monoclinic NiTeO₄ [P2₁/c] | r²SCAN+U+rVV10 | total magnetic moment per atom: 0.0 μB per atom
tetragonal CdKAs [P4/nmm] | r²SCAN+rVV10 | density: 4.65 g/cm³ | signed distance to the hull of all other phases (positive above): -116 meV per atom | cohesive energy Ec: 2.33 eV/atom
rhombohedral CoSiB₂O₆ [R-3] | r²SCAN+U | formation energy: -2.5 eV/atom
Cs4CoO2Te [Imm2] | r²SCAN | calculated direct band gap: 0.98 eV
tetragonal CoBeF₄ [I-4], double counting: following, kelvin: 600 | PBEsol+DMFT at 600 K, paramagnetic | paramagnetic DFT+DMFT gap: 7.1 eV | maximum single-axis long-lived local moment of the paramagnetic phase from DMFT: 2.9 Bohr magnetons | largest DMFT instantaneous on-site magnetic moment (z component): 2.95 Bohr magnetons
tetragonal NiRbF₄ [P4/mbm] | r²SCAN+U | formation energy: -2.3 eV/atom
monoclinic AlNa₃H₆ [P2₁/c] | AFQMC on cohesion (against r²SCAN) | auxiliary-field quantum Monte Carlo correction to the cohesive energy: 0.02 eV/atom
Zn2Al2S5 [R-3m] | r²SCAN+rVV10 | total magnetic moment per atom: 0.0 μB per atom
orthorhombic Ag₂BaSiSe₄ [I222] | DD-r²SCANH with spin-orbit coupling | Eg^dir − Eg (DD-r2SCANH): 0.20 eV
orthorhombic Pt₃RhEu₄ [Pmm2] | r²SCAN | average volume per atom: 24 Å^3/atom
Sr2C3ON4(CO3) [P1] | r²SCAN+rVV10 | G-modulus: 28 GPa | Young modulus: 75 GPa
perovskite CuKF₃ [I4/mcm] | constrained RPA (on PBEsol's bands without spin) | U_cRPA (frontier d bands): 8.1 eV | on-site exchange interaction J of the frontier d bands in the constrained random-phase approximation: 0.61 eV | U_cRPA/W for the frontier d states: 3.17 | ratio of the intersite electron-transfer energy cost to the hopping-induced orbital broadening: 3.46